Calculated properties

TiNb2Co2NiSi3 (P3m1) was studied in DFT (r2SCAN), where its net magnetic moment μ equals 0.00 μB/atom.
Within RPBE, Ti2Mo2Mn (R-3m) (compare: elements) is found to have a GGA-RPBE atomic volume of 15.17 A^3/atom, a RPBE formation energy of -0.158 eV per atom and a RPBE max. site moment of 0.00 μ_B.
orthorhombic MgCdPtO4 (Imma) was studied in hybrid DFT (HSE06), where its calculated E_gap equals 2.69 eV.
tetragonal Ni3Al2Si3 (P4/nmm) was studied in DFT (r2SCAN), where its volumetric mass density equals 5.04 g/cm3, its energy relative to the most stable decomposition products equals 30 meV/atom, its cohesive energy (E_coh) equals 4.89 eV per atom and its DOS(EF) equals 0.23 per eV per atom.